DFT results

Formula  Case  Method  Remark  Bond length F-Cl [Å]  Hydrogen-bond length from H to its acceptor (accepted from O) [Å]  Height above the adsorbate-free surface's top heavy atom [Å]
Si0.5Ge0.5(100) with Si–OH and Ge–H on every dimer, alternating sides along the dimer row  F atom (bonded to Cl; accepting an H bond from O; one of 3 alike) of intact adsorbed ClF3, adsorbate coverage of 0.82 per nm²  r2SCAN+rVV10  one random arrangement of the alloy; at best metastable, as a reacted form is lower  1.81  1.77  1.4